{"compound": "GeSn2N4", "space_group": "P21/m", "method": "MACE-MPA-0 (machine-learned potential)", "shear modulus (Hill average) [GPa]": 34.72, "Young's modulus (Hill average) [GPa]": 96.16, "Poisson's ratio (Hill average)": 0.385, "Vickers hardness (empirical estimate) [GPa]": 5.243, "longitudinal speed of sound in a polycrystal [km/s]": 5.756, "transverse speed of sound in a polycrystal [km/s]": 2.491}